Calculated properties

crystal, symmetry, system, theory, remark, highest zone-center phonon frequency [cm-1]
cubic InPb2ReO6, Fm-3m, -, SevenNet-l3i5 (machine-learned potential), without LO-TO splitting, 720
PbBr2, Cmce, +2% biaxial strain in the (001) plane, r2SCAN+rVV10, without LO-TO splitting, 141